Simulation summary

TASK on r²SCAN geometries gives Si-doped InAlP2 (P-4m2, 1.4×10²¹ cm⁻³, 12.5% of Al sites substituted) (ordered alloy, periodic array of neutral dopants, at the undoped r2SCAN lattice, no spin-orbit coupling) (remark: not checked against measurements) an energy of the conduction valley at 0.21 of the way from Γ to Z relative to the band edge (undoped host) of 0.108 eV, a change on doping in the energy of the conduction valley at 0.21 of the way from Γ to Z relative to the band edge of -0.031 eV, an energy of the conduction valley at R relative to the band edge (undoped host) of 0.102 eV and a change on doping in the energy of the conduction valley at R relative to the band edge of 0.013 eV.